Calculated properties

Au(100) (Fm$\bar{3}$m)/Ag(100) (Fm$\bar{3}$m), fit 3 | r²SCAN+rVV10 | work of separation W$_{sep}$ 2.81 J m-2 | closest atomic contact across the interface 2.89 Å | Φ(Au) − Φ(Ag) 0.822 eV
C2/m Ni3Sn4(001) on P-4m2 CdZnTe2(001) [zincblende (100)] | r²SCAN+rVV10 (remark: this method failed a lab check: work of separation) | work of separation W$_{sep}$ 0.824 J m-2
BaTiO$_{3}$(100) (P4mm)/ThOSe(001) (P4/nmm) | r²SCAN+rVV10 | work of separation W$_{sep}$ 0.690 J m-2 | closest atomic contact across the interface 2.77 Å | interface dipole 0.860 eV
SiGe(110) (F$\bar{4}$3m)/HoAuSn(110) (F$\bar{4}$3m), fit 2 | r²SCAN+rVV10 | work of separation W$_{sep}$ 1.99 J m-2 | closest atomic contact across the interface 2.44 Å | interface dipole 0.780 eV
BaO$_{2}$(001) (I4/mmm)/PbSe(100) (Fm$\bar{3}$m) | r²SCAN+rVV10 | work of separation W$_{sep}$ 0.435 J m-2 | closest atomic contact across the interface 2.93 Å | interface dipole -0.441 eV
Fm-3m BaO(100) on P63/mmc WSe2(0001) | r²SCAN+rVV10 | work of separation W$_{sep}$ 0.412 J m-2 | closest atomic contact across the interface 3.55 Å | interface dipole -0.723 eV
Ru(0001)/ZrO$_{2}$(110) (polar orthorhombic hafnia type) interface | r²SCAN+rVV10 with HSE06 band edges | E$_{c}$ − E$_{F}$ at the interface 2.30 eV
ScPd$_{3}$(110) (Pm$\bar{3}$m)/InN(11$\bar{2}$0) (P6$_{3}$mc) contact | r²SCAN+rVV10 with HSE06 band edges (remark: this method failed a lab check: a barrier's change between two metals on one substrate) | E$_{c}$ − E$_{F}$ at the interface -0.738 eV | E$_{F}$ − E$_{v}$ at the interface 1.42 eV
P42/mnm TiO2(100) on Pnma Sr2Sn(001) | r²SCAN+rVV10 | work of separation W$_{sep}$ 1.30 J m-2 | closest atomic contact across the interface 2.34 Å | interface dipole 2.79 eV
single-layer HfS$_{2}$ supported on Sb(0001) | r²SCAN+rVV10 | unrelaxed work of separation W$_{sep}$ 0.247 J m-2 | vertical distance between the monolayer and the surface 3.31 Å | WF of the contact 4.42 eV | change in vacuum level upon adsorption of the 2D material 0.676 eV
HfS$_{2}$(0001) (P$\bar{3}$m1)/AlN(10$\bar{1}$0) (P6$_{3}$mc) stack, fit 3 | r²SCAN+rVV10 with HSE06 band edges | valence band offset (HfS$_{2}$ relative to AlN) -0.0926 eV | conduction band offset (HfS$_{2}$ relative to AlN) -3.89 eV
Ag$_{2}$O(100) (Pn$\bar{3}$m)/InSe(0001) (P6$_{3}$/mmc) | r²SCAN+rVV10 | work of separation W$_{sep}$ 0.645 J m-2 | closest atomic contact across the interface 2.68 Å | interface dipole 0.294 eV
Au(001)/rutile-type SnO$_{2}$(110) interface | r²SCAN+rVV10 (remark: this method failed a lab check: a work of adhesion's change between two substrates) | work of separation W$_{sep}$ 1.18 J m-2 | W$_{ad}$ (capped at 2γ_metal) 1.18 J m-2 | Young contact angle θ$_{Y}$ 98.9 °
La3Pb [Pm-3m] | DFT (r2SCAN) | density 7.88 g/cc | ΔE vs. competing phases 14 meV/atom | E$_{coh}$ per atom 4.14 eV per atom | N(E$_{F}$) 1.10 per eV per atom
Pb(111) on Zr-ended Zr2SnC(0001) (211 MAX structure) | r²SCAN+rVV10 | work of separation W$_{sep}$ 2.89 J m-2 | W$_{ad}$ (capped at 2γ_metal) 0.931 J m-2 | Young contact angle θ$_{Y}$ 0 ° | interface distance d$_{int}$ 2.56 Å
RuO$_{2}$(101) (P4$_{2}$/mnm)/AlWO$_{4}$(20$\bar{1}$) (C2/m) | r²SCAN+rVV10 | closest atomic contact across the interface 1.89 Å | interface dipole 0.307 eV